crystal & case & functional & remark & result \\
\hline
aqueous cleavage of the Si-O bond of Si(CH(CH3)2)(OH)2-OSiH3 (a cluster model of a low-k film or a silane's monolayer) by OH⁻ & 3 extra explicit H2O, [etchant] = 1 M, associative pathway & LC-ωPBE-D3(BJ)/SMD//B3LYP-D4 & this method missed its lab check & ΔG‡ at 25 °C (maximum rise in G from the reactants or any prior minimum) 61.4 kJ/mol; log10 of the per-bond transition state theory rate in s⁻¹ at 25 °C in 1 M etchant 2.0 \\
hydrogen interstitial (H_i) in amorphous Ga-Zn oxide with Ga:Zn = 5:1 & 174-atom supercell, sample 8 & r2SCAN & a learned potential made the glass; not checked against measurements & arithmetic mean of the energies at all O sites, relative to the lowest-energy form found, at charge +1 0.84 eV; standard deviation of the energy distribution over all O sites, +1 charge state 0.38 eV \\
amorphous InGaZnO4 (cooled at 270 K/ps) & metal atom (of those within 4 Å) whose 1s level changes most at an O vacancy (charge +2) & HSE06 on r2SCAN geometries & such values missed their lab check; a learned potential made the glass; most sites include a lasting rearrangement of the glass & site-averaged magnitude of the ⁶⁷Zn NMR quadrupolar coupling C_Q (11 such Zn sites) 41.8 MHz; minimum absolute nuclear quadrupole coupling constant C_Q of zinc-67 among 11 sites where that atom is zinc 15.4 MHz; ⁶⁷Zn C_Q magnitude (max of 11 Zn sites) 60.0 MHz; SD (1σ) of abs(C_Q) for ⁶⁷Zn over 11 Zn sites 13.7 MHz; size of the quadrupole coupling C_Q of ⁶⁷Zn (mean over the 5 sites where it's bonded to 3 O) 53.3 MHz; size of the quadrupole coupling C_Q of ⁶⁷Zn (mean over the 6 sites where it's bonded to 4 O) 32.2 MHz \\
perovskite-type SrTiO$_{3}$ with 2 Y on the Ti sublattice and 1 vacancy on the O sublattice per 4 formula units & unstressed, most stable arrangement identified, Pm space group, pseudo-cubic notation with a ≤ b ≤ c & PBEsol on r2SCAN+rVV10 geometries & this method missed its lab check & ε$_{∞}$ along a 4.47; ε^∞_bb 4.56; optical permittivity ε$_{∞}$ along c 4.16 \\